* rutile SnO$_2$ (P4$_2$/mnm, #136), Nb substitutional on Sn paired with a N substitutional on O, charge state 0: r2SCAN O Bader charge averaged over 2 atoms located 3.2 Å from the center of the defect -1.28 e, O Bader charge averaged over 2 atoms located 3.8 Å from the center of the defect -1.29 e, q$_{Bader}$(Sn) for one atom 4.1 Å from the defect center 2.57 e, q$_{Bader}$(Sn) for one atom 4.7 Å from the defect center 2.57 e
* AlOF in amorphous form, reaction Al* + 3 F* + 3 Sn(acac)2(g) → Al vacancy + Al(acac)3(g) + 3 SnF(acac)(g) at a top Al atom (originally bonded to 4 F and 2 O), with surface reconstruction, 1.39 nm² surface cell: RPBE//r2SCAN+rVV10 (remark: r2SCAN+rVV10 missed its lab check on which materials etch; one site of one small amorphous model) overall reaction energy per removed atom 1.14 eV
* reaction Rh(acac)(cod)* → Rh(cyclo[CH2CH2CHCHCH2CHCHCH])(acac)* + H* on Rh(111) precovered with 5.1 H per nm², 1.57 nm² cell, acac: acetylacetonate, cod: 1,5-cyclooctadiene: optB88-vdW//rev-vdW-DF2 (remark: the same calculation in rev-vdW-DF2 missed its lab check on clean surfaces' barriers; any barrier to entering the layer is left out) apparent activation energy relative to the gas-phase reactant -1.65 eV
* a-Al$_2$O$_3$ slab with 7.2 surface OH per nm², reaction C5H9O2* + H2 → tBuCOOH + H* at a full inhibitor layer of pivalic acid (bound by tBuCOOH + OH* → C5H9O2* + H2O; 3.6 per nm²), slab cell with a surface area of 1.11 nm²: r2SCAN+rVV10 (remark: this method missed its lab check on layers' densities and losses; a higher saddle may lie on the way; one patch of a glass that a learned potential made; the slab has a lower form) activation barrier relative to the adsorbed state 1.18 eV, ΔE$_{TS}$ (vs. separated reactants) 1.14 eV
* (101)-oriented α-cristobalite SiO$_2$ with a single-silanol surface concentration of 4.9 × 10¹⁴ cm⁻², C atom (in C5H13OSi; bonded to H, O and 2 C) of the adsorbed product of the step O-SiMe2(NMe2)* + iPrOH → O-SiMe2(OiPr)* + HNMe2 (earlier: SiMe2(NMe2)2 binds at O-H and loses NMe2 as HNMe2), coverage 0.61 × 10¹⁴ cm⁻²: r2SCAN on r2SCAN+rVV10 geometries (remark: the product may have lower forms) Q$_{Bader}$ of C (ground state) 0.52 e, Q$_{Bader}$ of C (final state, incl. core-hole charge) -0.57 e, increase in the adsorbate's Bader electron population with the core hole (an overestimate of the charge transfer) 0.08
* solid Cu2(C10H21N2O)2 (C10H21N2O has SMILES CC(C)N=C([N-]C(C)C)OC(C)C), molecular crystal, P21/c, Z = 4 (primitive cell), ordered model of the disordered structure: rev-vdW-DF2 density 1.347 g/cm^3, unique-axis length 10.314 Å
* cobalt adlayer on CoSi(100) with mixed Co/Si termination, lateral cell area: 1.17 nm²: optB88-vdW//rev-vdW-DF2 (remark: not checked against measurements) average formation energy per adsorbed species at 0.9 per square nanometre, referred to solid cobalt 1.08 eV, average formation energy per adsorbed species at 20.5 per square nanometre, referred to solid cobalt 0.33 eV, average formation energy per adsorbed species at 23.0 per square nanometre, referred to solid cobalt 0.41 eV
* F adsorbed on clean diamond C(100)-2×1 with unbuckled dimers, 11.9 atoms/nm², A = 1.01 nm² per surface cell: r2SCAN+rVV10 (remark: r2SCAN+rVV10's magnetism here may be an artefact) mean QTAIM (Bader) atomic charge in the starting surface, surface C subsequently bonded to 1 added F -0.04 e, mean atoms-in-molecules (AIM) Bader charge after the modification for surface C having 1 added F in its coordination shell 0.65 e, mean interatomic distance, prior to modification, along the C–C back bonds that stay intact, for surface C binding 1 added F 1.469 Å, mean d(C–C) of intact back bonds, post-modification, surface C with 1 added F 1.564 Å
* H/Si(001)-(2×1), reaction H* + H* → H2(g) (recombinative desorption) at neighbouring atoms of two dimers in one row (Si-H and Si-H), lateral cell area of 2.36 nm²: transition-state theory on r2SCAN+rVV10 (remark: this method missed its lab check on barriers) log₁₀ of the first-order rate constant for barrier crossing at 400 °C, in s⁻¹ -3.1, log₁₀ of the first-order rate constant for barrier crossing at 600 °C, in s⁻¹ 0.9, log₁₀ of the first-order rate constant for barrier crossing at 800 °C, in s⁻¹ 3.3, log₁₀ of the first-order rate constant for barrier crossing at 1000 °C, in s⁻¹ 5.1
* a-Ga-Zn-O (cation ratio Ga:Zn = 2:1), O atom (bonded to 2 Ga and 1 Zn; 3.61 Å from the defect) at interstitial H (charge -1; as a hydroxyl; nearest metals Zn at 2.4 Å, Zn at 2.5 Å, Zn at 2.6 Å, Zn at 2.8 Å and Ga at 2.8 Å): LAK on r2SCAN geometries (remark: such values missed their lab check; a learned potential made the glass; metals trap two of the electrons, and in HSE06 such forms are almost never as stable as charge +1; includes a lasting rearrangement of the glass) ¹⁷O quadrupole coupling C_Q (eQV_zz/h) 3.89 MHz
* clean monoclinic HfO$_2$($\bar{1}$11) slab, surface O atom (bonded to 2 Hf, and to Si of the adsorbate; level with the adsorbate-free surface's top heavy atom) beside the adsorbed product of the step SiMe3Cl → SiMe3* + Cl*, coverage 0.76 × 10¹⁴ cm⁻²: r2SCAN+rVV10 (remark: the product may have lower forms) shortest O-Hf bond distance 2.13 Å, max. O-Hf bond distance 2.17 Å, O(surface)-Si(adsorbate) bond distance 1.67 Å
* 4H-SiC (P6$_3$mc, #186), F interstitial paired with a B substitutional on Si, 4H polytype, charge 0, Cs symmetry, local vibrational mode: the 3rd highest of 4, in a phonon gap: HSE06 at r2SCAN's lattice (remark: its lab check passed, but had no case like this; the structure may be metastable in r2SCAN) harmonic frequency ω 732 cm-1
* Si:ZrO$_2$, tetragonal P42/nmc, 6.25% cation-site substitution, dopants ordered into adjacent cation planes in turn perpendicular to the polar-phase b axis, no external stress, supercell composition Zr$_{30}$Si$_2$O$_{64}$: LDA (remark: not checked against measurements) pseudocubic short-axis length 5.021 Å, b$_{pc}$ (a$_{pc}$ ≤ b$_{pc}$ ≤ c$_{pc}$) 5.046 Å, longest pseudocubic lattice parameter 5.046 Å
* the gas-phase dissociative electron attachment e⁻ + PdBr → Pd⁻ + Br: r2SCAN-D4//ωB97X-D3(BJ) (remark: not checked against measurements; includes a large, rough spin-orbit shift) thermodynamic threshold energy at 0 K 2.02 eV
* bare MgO (100) substrate, O atom (bonded to C, and to Mg of the surface; O-C 1.24 Å, O-surface Mg 2.10 Å) of intact adsorbed W(CO)6, coverage 0.71 × 10¹⁴ cm⁻²: HSE06 ΔSCF on r2SCAN+rVV10 geometries (remark: its lab check passed, but had no case like this) O 1s core-electron binding energy (CEBE) from the adsorbate-free substrate's vacuum level on a scale anchored to one measured line 535.74 eV, O 1s binding energy shift relative to the substrate peak 2.04 eV
* wz-Ga$_{0.75}$Sc$_{0.25}$N with a cation-site In concentration of 16.7%, stress-free, single Ga$_{28}$Sc$_{12}$In$_8$N$_{48}$ special quasirandom structure, collective polarization reversal through the hexagonal-BN-like intermediate: r2SCAN (remark: the same calculation in r2SCAN+rVV10 missed its lab check; real films switch at far lower fields) intrinsic coercive field from the maximum slope of the switching path, forward 24.1 MV/cm, backward-switching intrinsic E$_c$, from the steepest gradient of the energy–polarization path 24.4 MV/cm
* gas-phase ligand exchange IrCp(CO)2 + Al(CH3)3 → Ir(CH3)(CO)2 + Al(CH3)2Cp: transition-state theory with Eckart tunneling on PBE0-D3(BJ)//ωB97X-D3(BJ) (remark: not checked against measurements; one step's saddle wasn't found in DFT) base-10 logarithm of the limiting high-pressure rate constant k$_∞$ in cm³ molecule⁻¹ s⁻¹ at 100 °C -31.0, base-10 logarithm of the limiting high-pressure rate constant k$_∞$ in cm³ molecule⁻¹ s⁻¹ at 200 °C -26.8, base-10 logarithm of the limiting high-pressure rate constant k$_∞$ in cm³ molecule⁻¹ s⁻¹ at 300 °C -24.6, base-10 logarithm of the limiting high-pressure rate constant k$_∞$ in cm³ molecule⁻¹ s⁻¹ at 400 °C -23.1
* bare Au(111) surface, ordered monolayer of the carboxylic acid C5H10O2 (R-COOH → RCOO* + ½ H2, R = butyl): optB88-vdW on rev-vdW-DF2 geometries (remark: this kind of calculation missed its lab check; without the herringbone reconstruction) most favourable monolayer density in terms of energy per molecule (of 3.92, 4.58 and 5.49) 5.49 molecules/nm²
* GaSb (F$\bar{4}$3m, #216), 60° perfect dislocation, Burgers vector 1/2⟨110⟩, line along ⟨110⟩, glide plane (111), core structure: glide set, with a 5/7 ring and a single period, dipole array with cores 21 Å apart: r2SCAN (remark: not checked against measurements) mean core energy of the Ga and Sb cores for a core radius of one Burgers vector 0.204 eV/Å, total dislocation energy per unit length, core plus elastic, averaged over the Ga and Sb cores 0.763 eV/Å, prelogarithmic factor Kb²/4π 0.396 eV/Å, dislocation excess volume per unit length (average of Ga and Sb cores) 1.6 Å³/Å
* the gas-phase ion-pair formation e⁻ + ZrCpH → ZrH⁺ + Cp⁻ + e⁻: PBE0-D3(BJ)//ωB97X-D3(BJ) (remark: not checked against measurements) thermodynamic threshold energy at 0 K 9.55 eV
* the reaction Co(CH3C(CH2)CH3)Cl* → CoCl* + CH3C(CH2)CH3* on Al/Co-terminated CoAl(110): r2SCAN+rVV10//rev-vdW-DF2 (remark: this method puts whole depositions too far uphill; the energy of spin polarization is rev-vdW-DF2's; the program warned about an electronic state; the slab's lower magnetic state isn't used) surface reaction energy ΔE, each adsorbate in its own cell -0.06 eV
* substitutional nitrogen impurity (N_O) in amorphous In-Ga-Zn-O of composition In:Ga:Zn = 3:1:2, charge +1, as N bonded to an O, with O bonded to Zn at 1.93 Å, and N bonded to In at 2.09 Å, In at 2.15 Å, In at 2.29 Å: r2SCAN (remark: a learned potential made the glass) O–N distance 1.470 Å, highest defect-mode frequency in the harmonic, fixed-host approximation 817 cm-1, Bader effective charge of that O -0.79 e, Bader effective charge of that N -0.84 e
* gaseous TaHCl, name: chlorohydridotantalum: ωB97M-V//ωB97X-D3(BJ) (remark: not checked against measurements; a ground state's spin is unsure) vertical IE 7.73 eV, IE_ad 7.44 eV, vertical first electron affinity 1.28 eV, adiabatic electron affinity EA_ad 1.48 eV, negative-ion vertical detachment energy 1.69 eV
* a-In-Zn-O (cation ratio In:Zn = 1:2), O atom (neighbours Zn at 2.09 Å (which has 4 O), In at 2.10 Å (5 O), In at 2.12 Å (6 O), Zn at 2.16 Å (4 O); 2.45 Å from the defect) at an O vacancy holding one H (charge -1; as H on metal; the missing O was bonded to 1 In and 2 Zn; nearest metals Zn at 1.8 Å, Zn at 2.0 Å, In at 2.2 Å, In at 3.2 Å and Zn at 3.3 Å): r2SCAN (remark: not checked against measurements; a learned potential made the glass; it may ionize in a larger cell; metals trap two of the electrons, and in HSE06 such forms are almost never as stable as charge +1; without the cell's charged background, about 0.2 eV higher per unit of positive charge; with the core hole its sign may differ) initial-state ΔBE(O 1s) vs. the O mean in the defect-free film 0.41 eV, change in the atom's initial-state O 1s binding energy on introducing the defect 0.47 eV